Calculations on SrRhAl<sub>4</sub>Si<sub>2</sub> (space group P4/mmm, #123) with r²SCAN yield a DOS(E<sub>F</sub>) of 0.20 per eV per atom.
With r²SCAN, we obtain for Sc<sub>6</sub>SiS<sub>4</sub> (space group Cmcm, #63) a DOS(E<sub>F</sub>) of 0.55 per eV per atom.
Calculations on ScTiAu<sub>4</sub>Al<sub>2</sub> (space group P4/mmm, #123) with r²SCAN yield a DOS(E<sub>F</sub>) of 0.31 per eV per atom.
Calculations on Hf<sub>3</sub>FeIr<sub>2</sub> (space group Cmmm, #65) with r²SCAN yield a DOS(E<sub>F</sub>) of 0.56 per eV per atom.
With r²SCAN, we obtain for VMn<sub>3</sub>Ir<sub>12</sub> (space group P4/mmm, #123) a DOS(E<sub>F</sub>) of 0.83 per eV per atom.
Calculations on Hf5Fe4Ni (space group P4/mmm) with r²SCAN yield a DOS(E<sub>F</sub>) of 0.43 per eV per atom.
With r²SCAN, we obtain for Ca<sub>5</sub>Zn<sub>4</sub>Ga (space group P4/mmm, #123) a DOS(E<sub>F</sub>) of 0.57 per eV per atom.
Calculations on NbNi<sub>2</sub>Pt<sub>8</sub> (space group C2/m, #12) with r²SCAN yield a DOS(E<sub>F</sub>) of 0.95 per eV per atom.
With r²SCAN, we obtain for CaAu<sub>2</sub>Sn (space group P6<sub>3</sub>/mmc, #194) a DOS(E<sub>F</sub>) of 0.46 per eV per atom.
Calculations on Y3MnGa12 (space group P4/mmm) with r²SCAN yield a DOS(E<sub>F</sub>) of 0.37 per eV per atom.
Calculations on Ca3Cu2Al7 (space group R-3m) with r²SCAN yield a DOS(E<sub>F</sub>) of 0.36 per eV per atom.
Calculations on SrCo<sub>5</sub>P<sub>3</sub> (space group Cmcm, #63) with r²SCAN yield a DOS(E<sub>F</sub>) of 0.35 per eV per atom.
With r²SCAN, we obtain for Sc2Hf5Zr5 (space group C2/m) a DOS(E<sub>F</sub>) of 1.41 per eV per atom.
Calculations on La<sub>4</sub>OsPtBr<sub>2</sub> (space group P2/m, #10) with r2SCAN+rVV10 yield a DOS(E<sub>F</sub>) of 0.32 per eV per atom.
Calculations on CoRhSn4 (space group I4/mcm) with r²SCAN yield a DOS(E<sub>F</sub>) of 0.36 per eV per atom.
With r²SCAN, we obtain for K<sub>2</sub>Cu<sub>4</sub>Am<sub>4</sub>S<sub>9</sub> (space group C2/m, #12) a DOS(E<sub>F</sub>) of 0.46 per eV per atom.